{"compound": "CoPtCu5", "space_group": "R3m", "method": "TM", "magnetic moment [μB/atom]": 0.2}
{"compound": "HfVPt2Se8", "space_group": "P2/m", "system": "spins alternating (010) planes", "method": "HSE06+D3(BJ)", "magnetic moment [μB/atom]": 0.0}
{"compound": "AlCo3WTi2Ge2", "space_group": "No. 6", "method": "BEEF-vdW", "magnetic moment [μB/atom]": 0.1}
{"compound": "InMnRh2 intermetallic", "space_group": "No. 123", "method": "MVS", "magnetic moment [μB/atom]": 1.2}
{"compound": "Mn14FeCo", "space_group": "P4/mmm", "method": "vdW-DF2", "magnetic moment [μB/atom]": 0.0}
{"compound": "barium nickel phosphide Ba2NiP2", "space_group": "No. 139", "system": "at a pressure of 1 GPa", "method": "r2SCAN meta-GGA", "magnetic moment [μB/atom]": 0.4}
{"compound": "MnFe6 intermetallic", "space_group": "No. 12", "method": "DFT-LDA", "remark": "not the ground state", "magnetic moment [μB/atom]": 0.0}
{"compound": "Mn6CN2", "space_group": "No. 162", "method": "HSE06 hybrid DFT", "magnetic moment [μB/atom]": 2.9}